Simulation summary

We ran ωB97M-V//ωB97X-D3(BJ) on the dissociative (e,2e) ionization of gas-phase WCl5(OH) to OH⁺ and neutral WCl5 (remark: not checked against measurements) and found that its thermochemical threshold energy at 0 K is 15.67 eV.
We ran r2SCAN-D4//ωB97X-D3(BJ) on the gas-phase ion-pair formation e⁻ + Ir(PH3) → Ir⁻ + PH3⁺ + e⁻ (remark: not checked against measurements) and found that its thermochemical threshold energy at 0 K is 10.37 eV.